Computed values

Mg2Hg2Se3Te (R3m) (+2% biaxial strain in the (11-20) plane) was studied in vdW-DF3-opt2, where its lowest optical phonon frequency at Γ (imaginary shown as negative) equals 17.86 cm⁻¹. rhombohedral Sc5InGaN7 (R3m, rhombohedral) was studied in PBEsol, where its lowest optical phonon frequency at Γ (imaginary shown as negative) equals 74.58 cm⁻¹, its average high-frequency dielectric constant equals 9.960, its isotropic average of the lattice thermal conductivity tensor at 300 K equals 9.017 W/m-K, its lattice thermal conductivity κ_⊥ (normal to c) at 300 K equals 10.62 W/m-K, its directionally averaged lattice thermal conductivity at 300 K without isotope scattering equals 9.039 W/m-K and its directionally averaged long-wavelength refractive index equals 3.156. Within PBEsol, cubic HfZrCo4 (F-43m, cubic) is found to have a lowest optical phonon frequency at Γ (imaginary shown as negative) of 109.4 cm⁻¹. Within r²SCAN, monoclinic CuBi2VO6 (C2/m, monoclinic) (remark: doubtful: a missing or small moment may come from starting with too little spin, or none) is found to have a lowest optical phonon frequency at Γ (imaginary shown as negative) of -93.11 cm⁻¹. Nb2Al (I4/mmm) was studied in PBEsol+SOC, where its lowest optical phonon frequency at Γ (imaginary shown as negative) equals 179.2 cm⁻¹. Within HSE06, rhombohedral BaPdCdGa (R3m, rhombohedral) (uniaxial strain ∥ [0001]: +2%, transverse dimensions constant) is found to have a lowest optical phonon frequency at Γ (imaginary shown as negative) of 56.55 cm⁻¹. Within PET-MAD-S 1.6 (machine-learned potential), kesterite-type Ag2ZnGeS4 is found to have a lowest optical phonon frequency at Γ (imaginary shown as negative) of 31.23 cm⁻¹. Within HSE06, orthorhombic Tl3H2F (Immm, orthorhombic) (under 1.5 GPa) is found to have a lowest optical phonon frequency at Γ (imaginary shown as negative) of -508.1 cm⁻¹. Within r²SCAN, InAl3P2Sb2 (C2) is found to have a lowest optical phonon frequency at Γ (imaginary shown as negative) of 75.48 cm⁻¹. Zr4InGeN2 (P-6m2) was studied in PBEsol, where its lowest optical phonon frequency at Γ (imaginary shown as negative) equals 72.77 cm⁻¹, its ρ_ph(300 K) in the ab plane equals 26.66 μΩ cm, its phonon-limited resistivity along the c axis at 300 K equals 60.65 μΩ cm, its λ_e-ph equals 0.499 and its electronic mean free path ℓ at 300 K equals 5.313 nm. monoclinic Ta2WCN2 (Cm, monoclinic) was studied in PBEsol, where its lowest optical phonon frequency at Γ (imaginary shown as negative) equals 175.1 cm⁻¹. monoclinic In2TeS4 (C2/m, monoclinic) ((001)-plane biaxial strain: -1.5%) was studied in MACE-MPA-0+D3(BJ) (machine-learned potential), where its lowest optical phonon frequency at Γ (imaginary shown as negative) equals 37.96 cm⁻¹.